Simulation summary

Formula	Symmetry	Theory	Calculated band gap [eV]
Ba4Pd5PtP6	Immm	r2SCAN meta-GGA	0.00